Simulation summary

r²SCAN predicts that TaNF (P6<sub>3</sub>/mmc, No. 194) has a density of 9.85 g/cm³, an energy above competing phases of 114 meV/atom, a cohesive energy of 6.61 eV/atom and a states at Fermi level of 0.33 per eV per atom.